Calculated properties

Task: estimate the optB88-vdW//r2SCAN+rVV10 result for tetrakis(dimethylamido)hafnium adsorbed on a full inhibitor layer of aniline (bound by aniline → C6H6N* + ½ H2; 3.5 per nm²), less one molecule per cell, on W(110)-(2×1)-O (0.5 ML, threefold hollow sites) (1.70 nm² cell) (remark: not checked against measurements).
Answer: non-dissociative adsorption energy (negative if bound) -1.31 eV

Q: What does ωB97M-V//r2SCAN+rVV10 give for the reaction O-H* + Hf(NMe2)4 → O-Hf(NMe2)3* + HNMe2 (Hf(NMe2)4 = tetrakis(dimethylamido)hafnium) at a full inhibitor layer of (dimethylamino)dimethyl(3,3,3-trifluoropropyl)silane (bound by SiMe2(C2H4CF3)(NMe2) + H* → SiC5H10F3* + C2H7N; 1.7 per nm²), less one molecule per cell, on amorphous HfO2 surface with an OH density of 6.7 nm⁻² (1.19 nm² cell) (remark: not checked against measurements; one patch of a glass that a learned potential made)?
A: The reaction energy with the products still adsorbed, referenced to the separated reactants is -1.40 eV and the reaction energy from the separated reactants to the separated products is -2.00 eV.

Q: What does transition-state theory on optB88-vdW//r2SCAN+rVV10 give for the reaction [C4H12NSi]* + Ru(cymene)(chd) → [C4H12NSi]Ru(cymene)* + chd (Ru(cymene)(chd) = (1,3-cyclohexadiene)(p-cymene)ruthenium) at a full inhibitor layer of bis(dimethylamino)dimethylsilane (bound by SiMe2(NMe2)2 + H* → SiC4H12N* + C2H7N; 2.1 per nm²) on amorphous SiO2 surface with an OH density of 4.1 nm⁻² (1.45 nm² cell, gas at 10 Pa) (remark: not checked against measurements; no saddle was found; one patch of a glass that a learned potential made; the products lie above the transition state; the slab has a lower form; with estimated vibrations)?
A: The log10 of the reaction probability at 250 °C is -25.1.

Q: What does ωB97M-V//r2SCAN+rVV10 give for H2 adsorbed on hydroxylated monoclinic ZrO2(-111), with 4.5 bridging OH per nm², carrying the product of O-H* + Ru(EtCp)(dmpd) → O-Ru(EtCp)* + Hdmpd (1.33 nm² cell) (remark: not checked against measurements; includes a rearrangement of the surface)?
A: The non-dissociative adsorption energy (negative if bound) is -0.08 eV.

Task: estimate the transition-state theory on optB88-vdW//r2SCAN+rVV10 result for the reaction [C4H9O3P]H* + MoCl5 → [C4H9O3P]MoCl4* + HCl at a full inhibitor layer of butylphosphonic acid (bound by BuPO3H2 → PC4H10O3* + ½ H2; 5.4 per nm²) on clean (0001) surface of cobalt (1.47 nm² cell, gas at 10 Pa) (remark: not checked against measurements; from a constrained structure, not a true saddle; the adsorbed precursor is ionized, so this holds only at about one per cell; with estimated vibrations).
Answer: log10 of the rate constant from the adsorbed state in s⁻¹ at 400 °C -27.4

Task: estimate the transition-state theory on optB88-vdW//r2SCAN+rVV10 result for the reaction MoO2Cl2 → MoO2Cl* + Cl* at a full inhibitor layer of 2,2,6,6-tetramethyl-3,5-heptanedione (enol) (bound by Hthd → C11H19O2* + ½ H2; 1.7 per nm²) on clean (100)-oriented TiN surface (1.78 nm² cell, gas at 10 Pa) (remark: not checked against measurements; from a constrained structure, not a true saddle; its electronic state is in doubt; the adsorbed precursor is ionized, so this holds only at about one per cell; the rate leaves out the wait in a deeper state, so may be far too fast; the top may be a constrained point on the way into the layer; with estimated vibrations).
Answer: Arrhenius E_a of the reaction from the adsorbed state at 400 °C 0.26 eV and log10 of the rate constant from the adsorbed state in s⁻¹ at 400 °C 10.2

Task: estimate the transition-state theory on optB88-vdW//r2SCAN+rVV10 result for the reaction [C4H9S]* + Ru(tmm)(CO)3 → [C4H9S]Ru(tmm)(CO)2* + CO (Ru(tmm)(CO)3 = tricarbonyl(trimethylenemethane)ruthenium) at a full inhibitor layer of butanethiol (bound by BuSH + OH* → C4H9S* + H2O; 5.7 per nm²), less one molecule per cell, on wz-CoO(0001) with 5.7 bridging OH nm⁻², as a model of the native oxide on cobalt (1.40 nm² cell, gas at 10 Pa) (remark: not checked against measurements; from a constrained structure, not a true saddle; the final products' energy is unknown; this method nearly closes the oxide's gap; with estimated vibrations).
Answer: log10(r_net / s⁻¹) per site at 150 °C, competing reactions neglected -45.0, log10(r_net / s⁻¹) per site at 250 °C, competing reactions neglected -36.5 and log10(r_net / s⁻¹) per site at 350 °C, competing reactions neglected -30.7

Q: What does r2SCAN+rVV10 give for the reaction Ru(EtCp)2 → C14H17Ru* + H* (by C-H scission, with the H going to the surface's N; Ru(EtCp)2 = bis(ethylcyclopentadienyl)ruthenium) on bare tetragonal W2N(001), of the β-Mo2N type (1.46 nm² cell) (remark: crowded by its periodic images; the slab has a lower form)?
A: The Bader charge of the reacting W atom at the transition state is 0.84 e, the Bader charge of the reacting N atom at the transition state is -1.58 e, the Bader charge of the reacting C atom at the transition state is -0.39 e and the Bader charge of the reacting H atom at the transition state is 0.39 e.

Task: estimate the r2SCAN+rVV10 result for the reaction N-H* + MoCp2H2 → N-MoH2(C5H5)* + CpH (MoCp2H2 = bis(cyclopentadienyl)dihydridomolybdenum) at a full inhibitor layer of acetic acid (bound by AcOH + NH2* → C2H3O2* + NH3; 4.3 per nm²), less one molecule per cell, on a-Si3N4 surface bearing 4.3 NH2 groups and 4.3 NH groups per nm² (1.16 nm² cell) (remark: not checked against measurements; its edge-sharing tetrahedra may be unusually reactive; one patch of a glass that a learned potential made; the slab has a lower form).
Answer: energy of the transition state with respect to the separated reactants 2.69 eV, reaction barrier from the adsorbed state 3.56 eV, ΔE_TS = E_TS(with inhibitor) − E_TS(without inhibitor), best site on each surface 1.29 eV, reaction energy with the products still adsorbed, referenced to the separated reactants 2.01 eV and reaction energy from the separated reactants to the separated products 2.38 eV

Task: estimate the transition-state theory on rev-vdW-DF2//r2SCAN+rVV10 result for the reaction AlHMe2 → AlHMe* + Me* (AlHMe2 = hydridodimethylaluminium) at a full inhibitor layer of aniline (bound by aniline → C6H6N* + ½ H2; 5.4 per nm²) on clean (111) surface of copper (1.48 nm² cell, gas at 10 Pa) (remark: not checked against measurements; an inhibitor lifts off the surface, over an unknown barrier; from a constrained structure, not a true saddle; includes a rearrangement of the surface; other bonds change too; the inhibitors move aside, over an unknown barrier; the top may be a constrained point on the way into the layer; with estimated vibrations).
Answer: log10 of the rate constant from the adsorbed state in s⁻¹ at 250 °C 5.9

Task: estimate the transition-state theory on r2SCAN+rVV10 result for the reaction C6H9* + H2O → hexyne + OH* at a full inhibitor layer of 3-hexyne (bound by hexyne → C6H9* + ½ H2; 3.0 per nm²) on clean (111) surface of platinum (1.67 nm² cell, gas at 10 Pa) (remark: this method missed its lab check on layers' densities and losses).
Answer: Arrhenius E_a of the reaction from the adsorbed state at 250 °C 1.59 eV, log10 of the prefactor of the reaction from the adsorbed state in s⁻¹ at 250 °C 10.1, log10 of the rate constant from the adsorbed state in s⁻¹ at 250 °C -5.2, log10 of the rate constant of the reverse reaction in s⁻¹ at 250 °C 3.9, Arrhenius-form activation energy for release of the gaseous product from the surface at 250 °C 2.08 eV and log10(A_des / s⁻¹) for the gaseous product at 250 °C 20.8

Task: estimate the transition-state theory on r2SCAN+rVV10 result for the reaction MoO2Cl2 → MoO2Cl* + Cl* at a full inhibitor layer of aniline (bound by aniline → C6H6N* + ½ H2; 3.3 per nm²) on clean (10-10) surface of ruthenium (0.92 nm² cell, gas at 10 Pa) (remark: not checked against measurements; an unconfirmed saddle; r2SCAN+rVV10's magnetism here may be an artefact; the inhibitors move aside, over an unknown barrier; the product can fall back, so it assumes a further step that takes 1 s; with estimated vibrations).
Answer: log10(r_net / s⁻¹) per site at 250 °C, competing reactions neglected -10.6, log10(r_net / s⁻¹) per site at 400 °C, competing reactions neglected -11.2 and log10(r_net / s⁻¹) per site at 550 °C, competing reactions neglected -11.6

Q: What does transition-state theory on optB88-vdW//r2SCAN+rVV10 give for the reaction MoO2Cl2 → MoOCl2* + O* at a full inhibitor layer of butanethiol (bound by BuSH → C4H9S* + ½ H2; 5.9 per nm²), less one molecule per cell, on clean (110) surface of molybdenum (1.54 nm² cell, gas at 10 Pa) (remark: not checked against measurements; from a constrained structure, not a true saddle; its electronic state is in doubt; the top may be a constrained point on the way into the layer; with estimated vibrations)?
A: The log10 of the rate constant of the reverse reaction in s⁻¹ at 400 °C is -8.5 and the log10 of the reaction probability at 400 °C is -0.2.

Q: What does HSE06-D3(BJ)//r2SCAN+rVV10 give for the reaction O-[C4H12NSi]* + Ru(EtCp)2 → O-Ru(EtCp)* + [C4H12NSi]EtCp (Ru(EtCp)2 = bis(ethylcyclopentadienyl)ruthenium) at a full inhibitor layer of bis(dimethylamino)dimethylsilane (bound by SiMe2(NMe2)2 + H* → SiC4H12N* + C2H7N; 2.0 per nm²) on amorphous MoO3 with 4.1 OH/nm² (model of the native oxide on Mo) (1.46 nm² cell) (remark: not checked against measurements; a structure isn't fully relaxed; from a constrained structure, not a true saddle; one patch of a glass that a learned potential made)?
A: The energy of the transition state with respect to the separated reactants is 2.64 eV and the reaction barrier from the adsorbed state is 3.45 eV.

Task: estimate the HSE06-D3(BJ)//r2SCAN+rVV10 result for MoCl5 adsorbed on a full inhibitor layer of isopropanol (bound by iPrOH + OH* → C3H7O* + H2O; 3.6 per nm²) on amorphous Al2O3 with 7.2 OH per nm² (1.11 nm² cell) (remark: not checked against measurements; one patch of a glass that a learned potential made; the slab has a lower form).
Answer: non-dissociative adsorption energy (negative if bound) -0.50 eV

Q: What does transition-state theory on r2SCAN+rVV10 give for the reaction C6H11O* + H* → C6H12O at a full inhibitor layer of 3-hexyne (bound by hexyne + H* → C6H11*; 2.7 per nm²) on amorphous WO3 with an OH density of 4.1 nm⁻², as a model of native W oxide (1.46 nm² cell) (remark: this method missed its lab check on layers' densities and losses; one patch of a glass that a learned potential made; the loss may only thin the layer)?
A: The log10(r_net / s⁻¹) per site at 150 °C, competing reactions neglected is -8.2, the log10(r_net / s⁻¹) per site at 250 °C, competing reactions neglected is -4.2, the log10(r_net / s⁻¹) per site at 350 °C, competing reactions neglected is -1.5 and the log10(r_net / s⁻¹) per site at 450 °C, competing reactions neglected is 0.4.

Task: estimate the r2SCAN+rVV10 result for the reaction RuCp2 → Ru(C5H5)* + C5H5* (RuCp2 = bis(cyclopentadienyl)ruthenium) on bare Ir(111) (1.02 nm² cell) (remark: this method missed its lab check on barriers; crowded by its periodic images; from a constrained structure, not a true saddle; the adsorbed molecule has a nearly broken bond).
Answer: reaction barrier from the adsorbed state 1.73 eV

Q: What does ωB97M-V//r2SCAN+rVV10 give for tetrakis(dimethylamido)hafnium adsorbed on a full inhibitor layer of (dimethylamino)trimethylsilane (bound by SiMe3(NMe2) + H* → SiC3H9* + C2H7N; 3.3 per nm²) on Si0.5Ge0.5(100) surface with each dimer's Si bearing OH and its Ge bearing H, on alternate sides of the dimer row (1.22 nm² cell) (remark: not checked against measurements; one random arrangement of the alloy)?
A: The non-dissociative adsorption energy (negative if bound) is -0.71 eV.

Q: What does RPBE//r2SCAN+rVV10 give for the reaction CoCp2 → C10H9Co* + H* (by C-H scission, and then H2O leaves to the gas, taking the surface's OH with it; CoCp2 = bis(cyclopentadienyl)cobalt) on disordered RuO2 layer on Ru(0001), with 3.8 OH per nm² (a model of ruthenium's native oxide) (1.57 nm² cell) (remark: not checked against measurements; its electronic state is in doubt; one patch of a glass that a learned potential made)?
A: The reaction energy with the products still adsorbed, referenced to the separated reactants is 0.70 eV, the reaction energy from the separated reactants to the separated products is 0.51 eV and the desorption energy of the gaseous by-product is -0.18 eV.

Task: estimate the r2SCAN+rVV10 result for tetrakis(tert-butoxo)hafnium adsorbed on amorphous InGaZnO4 with 6.9 OH per nm² (2.33 nm² cell) (remark: includes a rearrangement of the surface; one patch of a glass that a learned potential made; the adsorbed molecule has a nearly broken bond; the slab has a lower form).
Answer: change in the cell's dipole moment on adsorption (positive if its positive end points outward) 0.22 e Å, shift in the adsorption energy due to zero-point vibrations 0.10 eV and adsorption entropy from harmonic vibrational frequencies at 250 °C and 1 bar -284 J/(mol K)

Q: What does transition-state theory on r2SCAN+rVV10 give for the reaction Ru(EtCp)* + H2 → RuH* + EtCpH on AlN(0001), with NH2 on three in four of the top Al atoms and NH3 on the rest, carrying the product of N-H* + Ru(EtCp)(dmpd) → N-Ru(EtCp)* + Hdmpd (1.00 nm² cell, gas at 10 Pa) (remark: not checked against measurements; a lower path may exist; a structure isn't fully relaxed; the polar slab has an unscreened field; the precursor's own reaction is doubtful; the product can fall back, so it assumes a further step that takes 1 s; the saddle covers only part of the step; the saddle may be that of another motion)?
A: The log10(r_net / s⁻¹) per site at 150 °C, competing reactions neglected is -22.3, the log10(r_net / s⁻¹) per site at 250 °C, competing reactions neglected is -20.1, the log10(r_net / s⁻¹) per site at 350 °C, competing reactions neglected is -17.8 and the log10(r_net / s⁻¹) per site at 450 °C, competing reactions neglected is -14.4.

Task: estimate the HSE06-D3(BJ)//r2SCAN+rVV10 result for the reaction Si-H* + HfCl4 → Si-HfCl3* + HCl on Si(100)-(2×1), with one NH2 and one H on each dimer, and every NH2 on the same side of the row (1.18 nm² cell) (remark: not checked against measurements).
Answer: reaction energy with the products still adsorbed, referenced to the separated reactants 0.13 eV, reaction energy from the separated reactants to the separated products 0.52 eV, overall reaction energy, separated reactants to separated products (annealed surface) 0.31 eV and desorption energy of the gaseous by-product 0.39 eV